HSE06-D3(BJ)//r²SCAN+rVV10 with a ωB97M-V cluster correction predicts that the etch step (*Si)GeH3 + HF(g) + H2O(g) → *SiH + GeH3F(g) + H2O(g) (HF breaking the last Ge-Si back bond, with H2O as the proton's relay) on Si(111) with a monolayer of H (one on each outermost Si atom) (1.15 nm² cell) (remark: not checked against measurements) has a co-adsorption energy of the two reactant molecules (negative if bound) of -0.63 eV, an E(separated products) − E(separated reactants) of 0.02 eV, an energy change on forming the adsorbed products from the separated reactants of -0.50 eV and an energy change on desorption of both gaseous product molecules of 0.52 eV.
rev-vdW-DF2//r²SCAN+rVV10 predicts that the etch step (*Ge)3GeH + HF(g) + NH3(g) → (*Ge)3GeF + H2(g) + NH3(g) (HF replacing H, with NH3 as the proton's relay) on Ge(111) with a monolayer of H (one on each outermost Ge atom) (1.25 nm² cell) (remark: not checked against measurements) has a co-adsorption energy of the two reactant molecules (negative if bound) of -0.85 eV, an E(separated products) − E(separated reactants) of -0.41 eV, an energy change on forming the adsorbed products from the separated reactants of -0.68 eV and an energy change on desorption of both gaseous product molecules of 0.27 eV.
HSE06-D3(BJ)//r²SCAN+rVV10 with a ωB97M-V cluster correction predicts that the etch step (*O)2SiF2 + HF(g) + H2O(g) → (*O)SiF3 + *OH + H2O(g) (HF breaking the Si-O back bond, with H2O as the proton's relay) on a-SiO2 with a surface fluorine concentration of 4.1 at./nm² (at the Si that starts bonded to F at 1.56, F at 1.58, O at 1.60 and O at 1.61 Å, whose 1.61 Å bond breaks, 1.45 nm² cell) (remark: not checked against measurements; one patch of a glass that a learned potential made; one site of one small amorphous model; the surface is metastable, as it has a lower form) has a co-adsorption energy of the two reactant molecules (negative if bound) of -0.89 eV, an E(separated products) − E(separated reactants) of -0.34 eV, an energy change on forming the adsorbed products from the separated reactants of -0.89 eV and an E_des of the gaseous product of 0.55 eV.
RPBE//r²SCAN+rVV10 gives the etch step (*N)2(*NH)Si(OH) + HF(g) + H2O(g) → (*N)2(*NH)SiF + H2O(g) + H2O(g) (HF replacing OH, with H2O as the proton's relay) on β-Si3N4(0001) with 6.0 × 10¹⁴ NH2/cm² and 6.0 × 10¹⁴ NH/cm² (1.50 nm² cell) (remark: not checked against measurements) a co-adsorption energy of the two reactant molecules (negative if bound) of -0.72 eV, an E(separated products) − E(separated reactants) of -0.39 eV, an energy change on forming the adsorbed products from the separated reactants of -0.61 eV and an energy change on desorption of both gaseous product molecules of 0.22 eV.
RPBE//r²SCAN+rVV10 predicts that the etch step *In + *OH + HF(g) + NH3(g) → *In-F + H2O(g) + NH3(g) (HF turning OH into H2O, with NH3 as the proton's relay, with its F going to In) on amorphous InGaZnO4 with 6.9 OH per nm² (1.16 nm² cell) (remark: not checked against measurements; one patch of a glass that a learned potential made; the surface is metastable, as it has a lower form) has a co-adsorption energy of both molecules before reaction (negative if bound) of -0.90 eV, a reaction energy from the separated reactants to the separated products, at the best site found of -0.70 eV and an energy of the adsorbed product state with respect to the separated reactants of -0.84 eV.
rev-vdW-DF2//r²SCAN+rVV10 gives the etch step (*C)3Si(OH) + H2O(g) + H2O(g) → (*C)2Si(OH)2 + *CH + H2O(g) (H2O breaking the Si-C back bond, with a second H2O as the proton's relay) on 4H-SiC(0001), with one OH on each top Si atom (0.98 nm² cell) (remark: not checked against measurements; on the hexagonally stacked one of this polytype's two terraces) a co-adsorption energy of the two reactant molecules (negative if bound) of -1.00 eV, an E(separated products) − E(separated reactants) of 2.03 eV, a reaction energy from separated reactants to separated products at the most favorable site found of 1.77 eV and an energy change on forming the adsorbed products from the separated reactants of 1.53 eV.
RPBE//r²SCAN+rVV10 predicts that the etch step *HfF5 + *O + HF(g) + HF(g) → *HfF5-F + *O-H + HF(g) (HF splitting its H-F bond over HfF5 and O, with a second HF as the proton's relay) on m-HfO2(-111) fluorinated to 18.3 F per nm² (1.31 nm² cell) (remark: not checked against measurements; the surface is metastable, as it has a lower form) has a co-adsorption energy of both molecules before reaction (negative if bound) of -0.05 eV.
RPBE//r²SCAN+rVV10 gives the reaction N-AlMe2* + NH3 + NH3 → N-AlMe(NH2)* + CH4 + NH3 (co-reactant's ligand exchange; following N-H* + AlMe3 → N-AlMe2* + CH4; the grafted Al is bonded to one N and one NH2 of the surface) on AlN(10-10) with NH2 on every surface Al and H on every surface N, one per atom (0.93 nm² cell) (remark: not checked against measurements) a co-adsorption energy of both molecules before reaction, negative if bound of 0.00 eV, an energy of reaction between isolated reactants and isolated products of -1.05 eV, a reaction energy at the most stable site found, from separated reactants to separated products of -1.06 eV, a pre-desorption reaction energy, from separated reactants to adsorbed products of -0.95 eV and an energy change on desorption of both gaseous reaction products of -0.10 eV.